- LiF (100), ligand transfer F* + Ti(NMe2)4 → NMe2* + TiF(NMe2)3, which hands NMe2 to a top Li atom (originally bonded to 5 F), 1.18 nm² slab cell: r²SCAN+rVV10 (remark: not checked against measurements) energy of adsorption before the reaction step (negative if bound) -0.59 eV, overall reaction energy, separated reactants to separated products 1.69 eV, energy change from the separated reactants to the products as adsorbed, desorption not included 1.41 eV, energy to desorb the gaseous product 0.29 eV